Simulation summary

V_O–N complex near the a-HfO2/a-InGaZn4O7 interface, a-InGaZn4O7 side of interface 1, d = 2.7 Å / DFT-HSE06 (remark: one site in one model; the defect moves or rebonds away from this site; its depth differs with its charge; this method missed its lab check) / isotropic 14N hyperfine splitting constant of the atom bearing the most spin density, in the +4 charge state 53.8 MHz
N on O's site near the interface of SiO2 on Si(001), z = 1.3 Å into a-SiO2 (z = 0 at interface 2), bonding neighbors: 2 Si / DFT-HSE06 (remark: one site in one model; this method missed its lab check) / isotropic 14N hyperfine splitting constant of the atom bearing the most spin density, in the 0 charge state 21.3 MHz
N on O's site near the interface of Al2O3 on GaN(0001), 1.1 Å into the amorphous Al2O3 from interface 2, the N face, (000-1), of GaN against Al2O3, at a site bonded to 3 Al / DFT-HSE06 (remark: one site in one model; this method missed its lab check) / isotropic 14N hyperfine splitting constant of the atom bearing the most spin density, in the 0 charge state 26.5 MHz
Ga vacancy near the SiO2/GaN(1-100) interface, 1.5 Å into the GaN from interface 2, site bonded to 4 N / DFT-HSE06 (remark: one site in one model; the defect moves or rebonds away from this site; this method missed its lab check) / isotropic 14N hyperfine splitting constant of the atom bearing the most spin density, in the +4 charge state 31.5 MHz
an O vacancy with 2 N in place of 2 O beside it near the interface of amorphous HfO2 on amorphous In2O3, 1.0 Å into the amorphous HfO2 from interface 1 / DFT-HSE06 (remark: one site in one model; involves a charge at which two N have bonded as N2 or its anion; the defect moves or rebonds away from this site; this method missed its lab check) / isotropic 14N hyperfine splitting constant of the atom bearing the most spin density, in the +3 charge state 15.9 MHz
N_O with added H near the a-Al2O3/a-InGa3Zn2O8 interface, a-InGa3Zn2O8 side of interface 1, d = 0.2 Å / DFT-HSE06 (remark: one site in one model; the passivant doesn't stay bonded at the defect; its depth differs with its charge; this method missed its lab check) / isotropic 14N hyperfine splitting constant of the atom bearing the most spin density, in the +3 charge state 34.8 MHz
an O vacancy with 2 N in place of 2 O beside it near the interface of amorphous La2O3 on amorphous SiO2, 0.5 Å into the amorphous La2O3 from interface 1 / DFT-HSE06 (remark: one site in one model; this method missed its lab check) / isotropic 14N hyperfine splitting constant of the atom bearing the most spin density, in the +3 charge state 19.2 MHz
N replacing O near the interface of an amorphous Al2O3 layer on amorphous InGaZnO4, 0.4 Å from interface 2 in a-Al2O3, coordinated by 2 Al and 2 In / DFT-HSE06 (remark: one site in one model; this method missed its lab check) / isotropic 14N hyperfine splitting constant of the atom bearing the most spin density, in the +3 charge state 18.7 MHz